{"compound": "amorphous In-Ga-Zn oxide (In:Ga:Zn = 2:1:3)", "system": "O atom (bonded to 1 In and 3 Zn; 3.76 Å from the defect) at interstitial H (charge +1; as a hydroxyl; nearest metals Zn at 2.4 Å, Zn at 2.4 Å, In at 2.7 Å, In at 2.8 Å and In at 2.8 Å)", "method": "r2SCAN", "remark": "such values missed their lab check; a learned potential made the glass", "quadrupole coupling C_Q of ¹⁷O [MHz]": -2.11, "field-gradient asymmetry η": 0.07}
{"compound": "α-cristobalite SiO₂(101) with a single-silanol density of 4.9 nm⁻²", "system": "band of the O-H stretch of hydrogen-bonded OH bonded to Mo (one mode per cell) at the reacting site after the step O-MoCl4* + H2O → O-MoCl3(OH)* + HCl (earlier: MoCl5 binds at O-H and loses Cl as HCl), 1.6 nm² per periodic cell", "method": "PBEsol", "remark": "not checked against measurements; the product may have lower forms", "infrared intensity (per cell, field normal to the surface) [km/mol]": 200}
{"compound": "WSi₂(110)/wz-AlN(0001)/WSi₂(110) stack in short circuit", "system": "8 cation planes thick, tetragonal WSi2 strained to fit the film, abrupt single-domain model", "method": "r2SCAN+rVV10", "remark": "not checked against measurements; an electrode reconstructed", "out-of-plane polarization in the film's middle as a share of the bulk's [%]": 101}
{"compound": "B2 CaCd", "space_group": "Pm-3m, no. 221", "system": "relaxed using the r2SCAN functional", "method": "HSE06 + Boltzmann transport with a constant relaxation time", "remark": "the same calculation in r2SCAN missed its lab check on Hall coefficients for a constant mean free path", "ordinary weak-field Hall coefficient at 295 K (negative if electron-like) [×10⁻¹⁰ m³/C]": -0.159}
{"compound": "hydroxylated α-Al2O3(0001), with 15.3 bridging OH per nm²", "system": "surface O atom (bonded to H and 2 Al, and to Al of the adsorbate; donating 2 H bonds to O; 0.2 Å above the adsorbate-free surface's top heavy atom) beside intact adsorbed AlEt3, coverage 0.73 per nm²", "method": "r2SCAN+rVV10", "bond length O-H [Å]": 0.99, "shortest bond length O-Al [Å]": 1.91, "longest bond length O-Al [Å]": 2.16, "bond length O-Al (to the adsorbate) [Å]": 1.94, "shortest hydrogen-bond length from H to its acceptor (donated to O) [Å]": 2.04}
{"compound": "gas-phase reaction GaCl3(SMe2) → GaCl3 + Me2S", "method": "ωB97M(2)//PBE0-D3(BJ)", "remark": "this method missed its lab check", "bond dissociation enthalpy at 298 K [kJ/mol]": 111.7}
{"compound": "interstitial O₂ molecule in InGaZnO₄ (amorphous)", "system": "void-edge site that at charge 0 holds end-on triplet O₂, distal O not bonded to a metal, proximal O 2.25 Å from Zn, E_F at the conduction band bottom, measured against gas-phase O₂", "method": "HSE06", "remark": "a learned potential made the glass; not checked against measurements, and a related check on crystals missed; without dispersion; one site in one model", "formation energy (charge 0) [eV]": 1.62, "formation energy (charge -1) [eV]": 0.80, "formation energy (charge -2) [eV]": 0.38}
{"compound": "Si(111) with a monolayer of F (one on each outermost Si atom)", "system": "etch step (*Si)3SiF + HCl(g) → (*Si)2SiClF + *SiH (HCl breaking the Si-Si back bond), A_cell = 1.15 nm²", "method": "transition-state theory on HSE06-D3(BJ)//r2SCAN+rVV10 with a ωB97M-V cluster correction", "remark": "r2SCAN+rVV10 missed its lab check on barriers", "log10 of the rate of crossing the barrier in s⁻¹ (from the gas at 1 Torr, per free site, 25 °C)": -30.1, "log10 of the rate of crossing the barrier in s⁻¹ (from the gas at 1 Torr, per free site, 250 °C)": -15.9, "log10 of the rate of crossing the barrier in s⁻¹ (from the gas at 1 Torr, per free site, 600 °C)": -8.1, "log10 of the rate constant of crossing the barrier in s⁻¹ (from the adsorbed state, 25 °C)": -23.0}
{"compound": "gaseous BH2(OH2)", "system": "name: aquadihydridoboron", "method": "ωB97M-V//ωB97X-D3(BJ)", "B 2p share of the orbital emptied by vertical ionization [%]": 78, "B 2s share of the orbital emptied by vertical ionization [%]": 9, "O 2p share of the orbital emptied by vertical ionization [%]": 4, "share of the orbital emptied by vertical ionization that lies outside the free atoms' occupied shells [%]": 7, "root-mean-square radius of the orbital emptied by vertical ionization [Å]": 1.5}
{"compound": "an isolated pair of neutral Ca and Te atoms", "system": "lowest electronic state found, head-on collision, by centre-of-mass energy", "method": "scalar-relativistic Hartree-Fock", "remark": "not checked against measurements", "distance of closest approach (at 1000 eV) [Å]": 0.608, "distance of closest approach (at 3000 eV) [Å]": 0.4154}
{"compound": "clean W(110)", "system": "reaction HfCp2Cl2 → Hf(C5H5)2Cl* + Cl* (HfCp2Cl2 = dichlorobis(cyclopentadienyl)hafnium) at a full inhibitor layer of (dimethylamino)trimethylsilane (bound by SiMe3(NMe2) → SiC5H14N* + ½ H2; 2.0 per nm²), in-plane cell area 1.48 nm²", "method": "r2SCAN+rVV10", "remark": "not checked against measurements; a product has no bond to the surface, and might desorb; the inhibitors move aside, over an unknown barrier", "reaction energy (from the separated reactants to the adsorbed products) [eV]": -0.13}
{"compound": "amorphous HfO₂ film surface with an areal OH density of 6.7/nm²", "system": "reaction OH* + BuCCH → C6H9* + H2O (BuCCH = 1-hexyne), lateral cell area 1.19 nm², under 10 Pa of gas", "method": "transition-state theory on rev-vdW-DF2//r2SCAN+rVV10", "remark": "this method missed its lab check on sticking probabilities; one patch of a glass that a learned potential made", "Arrhenius activation energy of the reaction from the adsorbed state (250 °C) [eV]": 0.98, "log10 of the rate constant of the reaction from the adsorbed state in s⁻¹ (250 °C)": 2.8, "log10 of the reverse rate constant in s⁻¹ (250 °C)": 11.1, "log10 of the reaction probability per collision (250 °C)": -8.2}
{"compound": "clean Ru(0001)", "system": "surface Ru atom (bonded to 9 Ru, and to In of the adsorbate; level with the adsorbate-free surface's top heavy atom; one of 3 alike) beside reacted InMe3 (split into CH3In (on Ru) and 2 × CH3 (on Ru)), coverage = 0.99/nm2", "method": "r2SCAN on r2SCAN+rVV10 geometries", "remark": "other products may be lower", "Bader charge of Ru (ground state) [e]": -0.18, "Bader charge of Ru (with the core hole, counting its charge) [e]": -0.45, "range of the initial-state Ru 3d5/2 shifts over the like atoms (highest less lowest) [eV]": 0.06}
{"compound": "amorphous Ga₂O₃", "system": "Ga atom (bonded to 4 O; 3.38 Å from the defect) at an O vacancy holding one H (charge +1; as H on metal; the missing O was bonded to 3 Ga; nearest metals Ga at 1.7 Å, Ga at 1.9 Å, Ga at 2.5 Å, Ga at 3.1 Å and Ga at 3.5 Å)", "method": "r2SCAN", "remark": "not checked against measurements; a learned potential made the glass; without the cell's charged background, about 0.2 eV higher per unit of positive charge; with the core hole its sign may differ", "initial-state Ga 1s binding-energy shift (relative to its element's mean in the defect-free film) [eV]": -0.13, "initial-state Ga 1s binding-energy shift (relative to the same atom without the defect) [eV]": 0.03}
{"compound": "hydroxylated ZrO₂(-111) in the monoclinic phase, with 4.5 bridging OH/nm²", "system": "tetrakis(ethylmethylamido)hafnium adsorbed, lateral cell area 1.33 nm², under 10 Pa of gas", "method": "transition-state theory on optB88-vdW//r2SCAN+rVV10", "remark": "not checked against measurements; includes a rearrangement of the surface", "log10 of the equilibrium fractional coverage by the intact molecule, ignoring reactions (250 °C)": -1.2}
{"compound": "[Al(CH₃CH(CH₂)CH₃)3Cl] adsorbed on the CoAl(110) slab with both Al and Co in its terminating layer", "method": "RPBE//rev-vdW-DF2", "remark": "the same calculation in rev-vdW-DF2 missed its lab check", "formation energy (against Al(s), CH4(g), HCl(g) and H2(g)) [eV]": 9.41}